DFT results

| Crystal | Symmetry | Case | Theory | Remark | Result |
|---|---|---|---|---|---|
| VNi3 | P63/mmc | (10-10) surface, 8.5 Å film | vdW-DF-cx | doubtful: it includes the strain energy of another functional's geometry | surface energy γ 3.0 J/m2 |
| Pd₃AuSn₂Sb₆ | R-3, No. 148 | neutral Pd_{Sn}, 24-atom cell, chemical potentials of the pure elements | vdW-DF-cx | doubtful: it includes the strain energy of another functional's geometry | E_f 0.8 eV |
| ZnN₆ | C2, No. 5 | Au_{Zn}, 25% Au substitution | BLYP+U | - | total spin magnetic moment of the cell 1 μB; largest atomic spin magnetic moment 0.375 μB |
| ZrAgAl | I4mm | - | EAM (force field) | - | frequency of the lowest Γ-point optical mode (negative values denote imaginary frequencies) 108.5 cm^-1 |
| SrGaSiH | P3m1, No. 156 | Sn_{Ga}, substituted fraction x = 1/9 | r²SCAN | doubtful | d_avg (doped site to nearest atom) 1.958 Å |
| PbSn₂Te₃ | Immm, No. 71 | - | HSE06 | - | E_form -0.3 eV per atom |
| Ta₃WMo (010) | C2/m, No. 12 | 6.8 Å slab | r²SCAN | - | surface energy γ 3.0 J/m2 |
| Ba₃SrCa₄Sn₄ | Pm, No. 6 | - | PET-MAD-S 1.6 (machine-learned potential) | - | speed of sound (shear waves, polycrystal) 2.045 km/s; Debye temperature ΘD from the average sound velocity 202.5 K |